DFT results

rev-vdW-DF2 predicts that La4H8Br3Cl (Pm, No. 6) has a directionally averaged hole effective mass (harmonic mean) of 0.586 mₑ and a ΔH_mix relative to LaH2Br (R-3m) and LaH2Cl (R-3m) of 0.651 meV atom⁻¹.

DFT (PBEsol) predicts that MgZnBiSbN4 (Pc) (remark: doubtful) has a directionally averaged hole effective mass (harmonic mean) of 0.988 mₑ.

DFT-LDA gives As2OSe2 (C2/m) (remark: doubtful) a directionally averaged hole effective mass (harmonic mean) of 0.627 mₑ.

DFT (PBEsol) gives InAlSe2 (P-1, No. 2) a directionally averaged hole effective mass (harmonic mean) of 0.320 mₑ, a polycrystalline shear modulus in the Voigt-Reuss-Hill approximation of 12.50 GPa, a modulus of elasticity (Hill average) of 31.60 GPa, a Poisson's ratio (Hill) of 0.264 and a longitudinal acoustic velocity (polycrystalline average) of 2.845 km s⁻¹.

DFT-LDA gives InGaSSe (Pmn2_1, No. 31) a directionally averaged hole effective mass (harmonic mean) of 0.433 mₑ.

GLLB-SC predicts that Mg2Ge2PSbAs2 (C2) has a directionally averaged hole effective mass (harmonic mean) of 0.219 mₑ.

r²SCAN+D3(BJ) predicts that a sheet of 4H-AgI (P63mc) (3 layers) has a directionally averaged hole effective mass (harmonic mean) of 0.556 mₑ.

r2SCAN meta-GGA gives BaSrSn2F12 (R-3m, No. 166) (remark: doubtful) a directionally averaged hole effective mass (harmonic mean) of 3.217 mₑ.

TM predicts that Ca3MgMo4O16 (C2) (remark: doubtful) has a directionally averaged hole effective mass (harmonic mean) of 3.519 mₑ.

SCAN gives CdNbVO6 (Amm2, No. 38) (remark: doubtful) a directionally averaged hole effective mass (harmonic mean) of 2.194 mₑ.

r2SCAN meta-GGA predicts that BaLaS2F (P4/nmm) has a directionally averaged hole effective mass (harmonic mean) of 1.718 mₑ.

vdW-DF2 gives SrVSbO6 (Cm, No. 8) a directionally averaged hole effective mass (harmonic mean) of 3.447 mₑ.

PBEsol+D3 gives a sheet of AsSeCl (C2/m) (1 layer) a directionally averaged hole effective mass (harmonic mean) of 0.633 mₑ.

rVV10 predicts that a 2D sheet of Cu2MoSe4 (I-42m, No. 121) (1 monolayer) has a directionally averaged hole effective mass (harmonic mean) of 0.456 mₑ.

mBJ gives Mg4CdHgSe6 (P1, No. 1) (remark: doubtful) a directionally averaged hole effective mass (harmonic mean) of 0.737 mₑ.

DFT (PBEsol) gives NaHgPS4 (I-4, No. 82) a directionally averaged hole effective mass (harmonic mean) of 1.468 mₑ.

r2SCAN meta-GGA gives SrNiTeO6 (P312, No. 149) a directionally averaged hole effective mass (harmonic mean) of 3.227 mₑ.

WC predicts that ThTlAuSeS2 (Cmcm) has a directionally averaged hole effective mass (harmonic mean) of 0.708 mₑ.

BEEF-vdW gives Mg2Cd4S4TeSe (Cm, No. 8) a directionally averaged hole effective mass (harmonic mean) of 0.327 mₑ.

vdW-DF-cx predicts that Li2SrPH (Cmcm, No. 63) has a directionally averaged hole effective mass (harmonic mean) of 0.435 mₑ.

rVV10 gives a 2D sheet of ZrPt2S2Se4 (Cm, No. 8) (1 monolayer) a directionally averaged hole effective mass (harmonic mean) of 0.837 mₑ.

SCAN gives PbCd3Se2Te2 (Amm2, No. 38) a directionally averaged hole effective mass (harmonic mean) of 0.684 mₑ.

r2SCAN meta-GGA gives K4AgAu3C8 (Fmmm, No. 69) (remark: doubtful) a directionally averaged hole effective mass (harmonic mean) of 0.671 mₑ.

DFT-LDA predicts that CaSiN2 (I-42d, No. 122) has a directionally averaged hole effective mass (harmonic mean) of 1.293 mₑ.